Crystal, Space group, Functional, Remark, Mixing enthalpy with respect to Fmm2 Cu2CdSnSe2Te2 and Fmm2 Cu2CdTiSe2Te2 [meV atom⁻¹]
Cu4Cd2TiSnSe4Te4, Amm2, DFT-LDA, doubtful: it includes the strain energy of another functional's geometry, 1.554